First-principles data

r2SCAN meta-GGA predicts that the Σ11 (441)/(-2-25)[1-10] asymmetric tilt grain boundary in bcc Ta (remark: may depend on the cell's size) has a shortest Ta-Ta distance of 2.63 Å. rev-vdW-DF2 predicts that C36 TaZn₂ has a shortest Ta-Ta distance of 2.956 Å, a shortest Ta-Zn distance of 2.911 Å and a shortest Zn-Zn distance of 2.415 Å.